DFT results

A Cl atom (bonded to Ta; Cl-Ta 2.31 Å; one of 2 alike) of intact adsorbed TaCl5 on bare monoclinic HfO2(-111) (coverage 0.76 per nm²) was studied in HSE06 ΔSCF on r²SCAN+rVV10 geometries (remark: not checked against measurements), where its Cl 2p3/2 core-level shift vs. the mean of the 5 Cl atoms bonded to Ta in gas-phase TaCl5 equals -1.74 eV.